Simulation summary

At the r²SCAN+rVV10//rev-vdW-DF2 level, AlH3(N(CH3)3) adsorbed on Al/Ni-terminated NiAl(110) precovered with 1.2 iPr-amd per nm² (1.64 nm² cell, iPr-amd: N,N'-diisopropylacetamidinate) (remark: the same calculation in rev-vdW-DF2 missed its lab check on clean surfaces) shows an adsorption energy E_ads (negative = bound) of -1.93 eV.
According to ωB97M-V//r²SCAN+rVV10, TiI4/Si(100)-(2×1) with OH and H on opposite ends of each dimer and every OH on the same side of the row (undissociated, 0.85 molecules/nm²) (remark: not checked against measurements) has an adsorption energy (negative if bound) of -0.99 eV.
At the r²SCAN+rVV10 level, SiMe3(NMe2) adsorbed on Si0.5Ge0.5(100)-(2×1), with one H on each dimer atom (undissociated, 0.82 molecules/nm²) (remark: not checked against measurements; one random arrangement of the alloy) shows an adsorption energy (negative if bound) of -0.47 eV.
At the ωB97M-V//r²SCAN+rVV10 level, RuO4/Ge(100)-p(2×2), clean surface with buckled dimers (undissociated, 0.78 molecules/nm²) (remark: the same calculation in r2SCAN+rVV10 missed its lab check) shows an adsorption energy (negative if bound) of -5.02 eV.
According to vdW-DF2, atomic nitrogen on the bare Ti(0001) surface (coverage of 0.84 nm⁻²) (remark: the same calculation in r2SCAN+rVV10 missed its lab check) has an adsorption energy (negative if bound) of -7.96 eV and an adsorption energy per half N2 molecule consumed, free N2 as reference of -2.84 eV.
According to RPBE-D3//r²SCAN+rVV10, N2 on the (001) face of fluorinated monoclinic HfO2 with 7.6 bridging F/nm² (undissociated, 0.95 molecules/nm²) (remark: not checked against measurements; one of several forms of this termination; the surface is metastable, as it has a lower form) has an adsorption energy (negative if bound) of -0.23 eV.
At the rev-vdW-DF2 level, atomic Cl adsorbed on Al-terminated θ-CuAl2(001) precovered with 6.8 CH3 per nm² (A = 1.46 nm²) (remark: this method missed its lab check on clean surfaces; the surface itself rearranges) shows an adsorption energy E_ads (negative = bound) of -3.50 eV and a shift in adsorption energy vs. the clean surface (positive if weaker) of 0.40 eV.
According to r²SCAN+rVV10, Si(nPr)Cl3 adsorbed on bare Cu2O(111) (undissociated, 0.81 molecules/nm²) (remark: not checked against measurements; at best metastable, as a reacted form is lower in r2SCAN+rVV10) has an adsorption energy (negative if bound) of -1.10 eV.
At the optB88-vdW//rev-vdW-DF2 level, Al/Rh-terminated RhAl(110) with adsorbed CO2 (remark: the same calculation in rev-vdW-DF2 missed its lab check) shows an adsorption energy E_ads (negative = bound) of -0.55 eV and a formation energy taking H2O(g), CH4(g) and H2(g) as reference states of 1.33 eV.
At the optB88-vdW//rev-vdW-DF2 level, WCl4 adsorbed on the Si-terminated (112) surface of tetragonal WSi2 precovered with Si at 14.5 nm⁻² (A = 1.24 nm²) (remark: the same calculation in rev-vdW-DF2 missed its lab check on clean surfaces; the surface itself rearranges; an adsorbed state may be short-lived; the search may have missed a lower arrangement of the layer) shows an adsorption energy E_ads (negative = bound) of -3.14 eV.
At the HSE06-D3//r²SCAN+rVV10 level, N2O on free-standing monolayer MoS2 with 1/16 of the top-layer S atoms removed (undissociated, 0.72 molecules/nm²) (remark: not checked against measurements; at best metastable, as a reacted form is lower in r2SCAN+rVV10) shows an adsorption energy (negative if bound) of -2.00 eV.
According to rev-vdW-DF2//r²SCAN+rVV10, N2/a-InGaZnO4, clean amorphous surface (undissociated, 0.86 molecules/nm²) (remark: not checked against measurements; one small patch, and a learned potential made the glass) has an adsorption energy (negative if bound) of -0.27 eV.